compound, space group, system, theory, remark, result
NbW4Mo5, P4/mmm, +2% uniaxial strain along [001], DFT-PBEsol, -, computed electronic band gap 0.00 eV
trigonal Ni2PdSn2, "P3m1, no. 156", under biaxial strain of +0.5% in the (0001) plane, MVS, -, electronic DOS in a window of about ±0.2 eV centered on the Fermi energy 0.440 states/eV per atom
monoclinic C12H10Se2, "P21/c, no. 14", -, r2SCAN+D3(BJ), -, computed lowest direct bandgap 2.248 eV
orthorhombic Si13C, "Imm2, no. 44", -, DFT-r2SCAN, doubtful: the gap is so narrow that the bands may be crossed or inverted, computed electronic band gap 0.03 eV